{"compound": "Sm2Sc2SnSiO", "space_group": "C2/m", "method": "DFT (r2SCAN)", "shear modulus [GPa]": 55, "Young's modulus [GPa]": 138}
{"compound": "Zr2InB3", "space_group": "P-3m1", "method": "DFT (r2SCAN)", "net moment [μB per atom]": 0.00}
{"compound": "Cs₆K₂Zr₄Ti₁₂O₃₅Te", "space_group": "P1, triclinic", "method": "DFT (r2SCAN)", "density [g/cm³]": 3.83, "cohesive energy [eV/atom]": 6.19}
{"compound": "Ti(SO4)(OH)2", "space_group": "P-1", "method": "GW (G₀W₀@r2SCAN)", "calculated band gap [eV]": 5.82}